First-principles data

We ran DFT (r2SCAN) on Rb$_{2}$MnFeC$_{6}$N$_{6}$ in Fm$\bar{3}$m and found that its E$_{f}$ is -0.28 eV atom⁻¹.

When AlTaO$_{4}$ in P2$_{1}$/c is calculated with DFT (PBEsol), the E$_{f}$ is -3.01 eV atom⁻¹.

We ran AM05 on Hf2PbC in P63/mmc (remark: doubtful: it includes the strain energy of another functional's geometry) and found that its E$_{f}$ is -0.70 eV atom⁻¹.

When Co$_{3}$Au$_{3}$Ag$_{2}$ in Pm is calculated with MACE-MPA-0 (machine-learned potential), the E$_{f}$ is 0.29 eV atom⁻¹.

We ran DFT (PBEsol) on MgCd$_{4}$S$_{3}$Se$_{2}$ in R3m and found that its E$_{f}$ is -0.76 eV atom⁻¹.

We ran hybrid DFT (HSE06) on NbMo$_{2}$C$_{2}$ in R$\bar{3}$m and found that its E$_{f}$ is -0.30 eV atom⁻¹.

When SrPbZr$_{3}$O$_{8}$ in Cm is calculated with BLYP (remark: doubtful: it includes the strain energy of another functional's geometry), the E$_{f}$ is -3.12 eV atom⁻¹.

When NiAuSn in F-43m is calculated with RPA@r²SCAN, the E$_{f}$ is 0.09 eV atom⁻¹.

We ran r²SCAN+SOC on Cu$_{4}$In$_{3}$Bi in C2/c (remark: doubtful: it includes the strain energy of another functional's geometry) and found that its E$_{f}$ is 0.04 eV atom⁻¹.

We ran DFT (LDA) on Cu$_{4}$CdHgBr$_{8}$ in Amm2 (remark: doubtful: it includes the strain energy of another functional's geometry) and found that its E$_{f}$ is -0.61 eV atom⁻¹.

When C$_{5}$Br$_{8}$F$_{4}$N$_{2}$O in C2/c is calculated with rVV10, the E$_{f}$ is -0.02 eV atom⁻¹.

We ran DFT (r2SCAN) on Ti$_{3}$Ag$_{3}$Ni$_{2}$ in R$\bar{3}$m and found that its E$_{f}$ is 0.15 eV atom⁻¹.